## elemental silver (Ag), silver vacancy migration, path: a nearest-neighbour hop
r2SCAN meta-GGA results
migration barrier E$_m$: 0.62 eV